Computed values

r2SCAN+rVV10 run on orthorhombic ZrRuAuZn (space group Pmmm) finished: average DOS within approximately ±0.2 eV of the Fermi level = 0.482 states/eV per atom, average band velocity magnitude at E_F = 4.654 10⁵ m/s